Computed values

CH₂N₄ in P1
functional: r2SCAN+D3(BJ)
remark: without LO-TO splitting
highest Γ-point phonon frequency: 3286 1/cm

In₃Na in I4/mmm
functional: DFT-PBEsol
remark: without LO-TO splitting
highest Γ-point phonon frequency: 171 1/cm